Simulation summary

- the gas-phase reaction HfCl2 → HfCl + Cl: PBE0-D3(BJ) d(Hf-Cl) to the leaving ligand in the reactant 2.312 Å, total Wiberg-Mayer bond order to the leaving ligand 1.02, relaxed force constant of the cleaved bond, before cleavage 233 N/m, q_Bader(LG), reactant (LG = leaving group) -0.69 e, electronic bond dissociation energy without fragment relaxation 527 kJ/mol
- the gas-phase reaction HfF2Cl2 → HfF2Cl + Cl: PBE0-D3(BJ) d(Hf-Cl) to the leaving ligand in the reactant 2.317 Å, total Wiberg-Mayer bond order to the leaving ligand 1.04, relaxed force constant of the cleaved bond, before cleavage 257 N/m, q_Bader(LG), reactant (LG = leaving group) -0.63 e, electronic bond dissociation energy without fragment relaxation 531 kJ/mol
- gas-phase reaction Hf(SiH3)Cl3 → Hf(SiH3)Cl2 + Cl: PBE0-D3(BJ) d(Hf-Cl) to the leaving ligand in the reactant 2.300 Å, total Wiberg-Mayer bond order to the leaving ligand 1.10, relaxed force constant of the cleaved bond, before cleavage 259 N/m, q_Bader(LG), reactant (LG = leaving group) -0.61 e, electronic bond dissociation energy without fragment relaxation 546 kJ/mol